DFT results

With HSE06 ΔSCF on r²SCAN+rVV10 geometries, we obtain for a C atom (in C2H8AlHfO3; bonded to 3 H and Al; one of 2 alike) of the adsorbed product of the step Hf-O-H* + AlMe3 → Hf-O-AlMe2* + CH4 (earlier: HfCl4 binds at O-H and loses Cl as HCl, then H2O replaces the grafted group's Cl with OH, releasing HCl (three times)) on α-cristobalite SiO2(101) with 4.9 single silanols per nm² (coverage 0.61 per nm²) (remark: not checked against measurements; the product may have lower forms) a core-level C 1s binding-energy shift (relative to C bonded to 3 H and Al in gaseous AlMe3) of -0.44 eV.